PbSi5Ge6 [C222] / MN12-SX / computed energy gap 0.66 eV
NbHfCdC [P2/m, No. 10] / HSE06 hybrid DFT / computed energy gap 0.00 eV
HfAl8 [I4/mmm] / MS0 / computed energy gap 0.00 eV
SnAlV6 [P3, No. 143] / HSE06 hybrid DFT / computed energy gap 0.00 eV
Pb2Zn2SSe3 [P3m1] / HSE12 / computed energy gap 1.61 eV
CdBe4S5 [P3m1, No. 156] / r2SCAN meta-GGA / computed energy gap 1.52 eV
Cu3W [Fm-3m, No. 225] / r2SCAN-L / computed energy gap 0.00 eV
tin(IV) fluoride [C2/c, No. 15] / DFT-LDA / computed energy gap 3.18 eV